First-principles data

With HISS, we obtain for a near-interface Si dangling bond (three N neighbours) with an extra H, Si3N4 on polar-face GaN (a-Si3N4/GaN(000-1) N-face, interface 2, 5.1 Å into the a-Si3N4) (remark: one site in one model; a lower structure may be missing; not checked against measurements) an energy gain on capture of a neutral H atom from vacuum (Fermi level at the centre of the GaN gap, positive if exothermic) of 4.10 eV and a binding energy with respect to free atomic hydrogen for a Fermi level at the GaN conduction-band edge (positive means favourable) of 3.52 eV. Calculations on an O vacancy with added H near the interface of amorphous HfO2 on amorphous SiO2 (model 2) (0.3 Å into the amorphous HfO2 from interface 1) with HISS (remark: one site in one model; not checked against measurements) yield a binding energy E_b referenced to an isolated H atom, positive for a bound state, with the defect charge unchanged at +1 of 4.08 eV, a binding energy E_b referenced to an isolated H atom, positive for a bound state, with the defect charge unchanged at 0 of 1.76 eV and a hydrogen binding energy (positive when bound, relative to the free atom) for E_F at the bottom of the conduction band of amorphous HfO2 of 3.63 eV. Calculations on a near-interface H-decorated C_Si defect in the polar-face SiO2/4H-SiC stack (in the 4H-SiC, 6.4 Å away from interface 2 with SiO2, C face (000-1)) with r2SCAN (remark: one site in one model; the passivant doesn't stay bonded at the defect; not checked against measurements) yield a binding energy E_b referenced to an isolated H atom, positive for a bound state, with the defect charge unchanged at 0 of 1.73 eV, a binding energy relative to an isolated H atom (positive if bound) with the Fermi level at the 4H-SiC valence band maximum of 2.87 eV and a BE w.r.t. free H atom (positive = bound, midgap E_F in 4H-SiC) of 1.73 eV. With HISS, we obtain for substitutional nitrogen (N_O) with additional hydrogen near the a-Al2O3/a-InGaZnO4 heterointerface (within non-crystalline InGaZnO4, 0.2 Å from interface no. 1) (remark: one site in one model; the passivant doesn't stay bonded at the defect; not checked against measurements) a binding energy E_b referenced to an isolated H atom, positive for a bound state, with the defect charge unchanged at +1 of 3.73 eV. Calculations on C on Ga's site with added H near the interface of Al2O3 on GaN(0001) (Ga-face GaN(0001)/Al2O3, interface no. 1, 3.3 Å on the GaN side) with HSE06 (remark: one site in one model; includes a wider rearrangement of the stack; an unsure charge correction; the passivant doesn't stay bonded at the defect; not checked against measurements) yield a binding energy E_b referenced to an isolated H atom, positive for a bound state, with the defect charge unchanged at +5 of 2.95 eV, a binding energy E_b referenced to an isolated H atom, positive for a bound state, with the defect charge unchanged at +4 of 3.06 eV, a binding energy E_b referenced to an isolated H atom, positive for a bound state, with the defect charge unchanged at +3 of 1.93 eV and a binding energy (BE) relative to gas-phase atomic H (E_F − E_VBM = 0 in GaN, positive means bound) of 3.06 eV. Calculations on B on Si's site with added H near the interface of pseudomorphic Si0.75Ge0.25 on Si(001) (z = 0.7 Å into Si, with z = 0 at interface 1) with HSE06 (remark: one site in one model; the passivant doesn't stay bonded at the defect; not checked against measurements) yield a binding energy E_b referenced to an isolated H atom, positive for a bound state, with the defect charge unchanged at -1 of 0.34 eV. With HISS, we obtain for an O vacancy with added H near the interface of SiO2 on the polar faces of GaN (1.4 Å into the amorphous SiO2 from interface 2, the N face, (000-1), of GaN against SiO2) (remark: one site in one model; includes a wider rearrangement of the stack; the passivant doesn't stay bonded at the defect; not checked against measurements) an energy gain on capture of a neutral H atom from vacuum (Fermi level at the centre of the GaN gap, positive if exothermic) of 2.02 eV. Calculations on Mg on Ga's site with added H near the interface of pseudomorphic Al0.25Ga0.75N on GaN(0001) (4.0 Å into the Al0.25Ga0.75N from interface 1, the Ga face, (0001), of GaN against Al0.25Ga0.75N) with HISS (remark: one site in one model; not checked against measurements) yield a binding energy E_b referenced to an isolated H atom, positive for a bound state, with the defect charge unchanged at 0 of 3.92 eV, a binding energy (BE) relative to gas-phase atomic H (E_F − E_VBM = 0 in GaN, positive means bound) of 3.92 eV, an energy gain on capture of a neutral H atom from vacuum (Fermi level at the centre of the GaN gap, positive if exothermic) of 2.36 eV and a binding energy with respect to free atomic hydrogen for a Fermi level at the GaN conduction-band edge (positive means favourable) of 0.33 eV. With HISS, we obtain for an O vacancy with added H near the interface of amorphous La2O3 on amorphous SiO2 (3.1 Å into the amorphous La2O3 from interface 1) (remark: one site in one model; a lower structure may be missing; the passivant doesn't stay bonded at the defect; includes a wider rearrangement of the stack; its depth differs with its charge; not checked against measurements) a binding energy E_b referenced to an isolated H atom, positive for a bound state, with the defect charge unchanged at +2 of 1.87 eV. With r2SCAN, we obtain for substitutional carbon (C_O) with additional hydrogen near the a-SiO2/a-InGaZnO4 heterointerface (within non-crystalline InGaZnO4, 1.7 Å from interface no. 1) (remark: one site in one model; includes a wider rearrangement of the stack; not checked against measurements) a binding energy E_b referenced to an isolated H atom, positive for a bound state, with the defect charge unchanged at +2 of 2.11 eV and a binding energy E_b referenced to an isolated H atom, positive for a bound state, with the defect charge unchanged at +1 of 2.79 eV. With HISS, we obtain for the oxygen-vacancy–hydrogen complex near the interface of a-Al2O3-capped β-Ga2O3(-201) (3.3 Å on the β-Ga2O3 side of interface 1) (remark: one site in one model; the passivant doesn't stay bonded at the defect; not checked against measurements) a binding energy E_b referenced to an isolated H atom, positive for a bound state, with the defect charge unchanged at +2 of 1.55 eV, a binding energy (positive if bound) relative to a free H atom (Fermi level at the VBM of β-Ga2O3) of 5.27 eV and a binding energy (positive if bound) relative to a free H atom (Fermi level at mid-gap of β-Ga2O3) of 2.59 eV. With r2SCAN, we obtain for a complex of hydrogen with silicon-site sulfur close to where Si3N4 meets (001)-oriented Si (z = 3.3 Å into Si, with z = 0 at interface 1) (remark: one site in one model; includes a wider rearrangement of the stack; not checked against measurements) a binding energy E_b referenced to an isolated H atom, positive for a bound state, with the defect charge unchanged at 0 of 3.13 eV and a BE relative to gas-phase atomic H (E_C − E_F = 0 in Si, positive = favorable binding) of 3.14 eV.